Task: estimate the HSE06 result for tetragonal Nb₈Rh(110) surface (I4/mmm, No. 139) (d_slab = 20.5 Å) (remark: doubtful: it includes the strain energy of another functional's geometry).
Answer: γ_surf 2.63 J m-2

Task: estimate the HSE12 result for a freestanding sheet of monoclinic ZrTaSn₂Se₈ (P2/m, No. 10) (1 monolayer).
Answer: theoretical band gap Eg 0.00 eV

Q: What does HISS give for the neutral H self-interstitial in hexagonal KHBr₂ (P6₃/mmc, No. 194) (calculated in a cell of 32 atoms)?
A: The theoretical largest eigenvalue gap in the neighborhood of the Fermi level is 3.079 eV, the theoretical highest occupied to lowest unoccupied eigenvalue gap is 2.598 eV, the total magnetization of the cell is 1 μB and the largest local magnetic moment (spin contribution) is 0.429 μB.

Q: What does r²SCAN give for a neutral vacancy on the Ni sublattice in orthorhombic Mg₃NiO₄ (Cmmm, No. 65) (calculated in a cell of 32 atoms)?
A: The average outward displacement of the defect's nearest neighbors is 0.125 Å and the max. displacement of host atoms is 0.157 Å.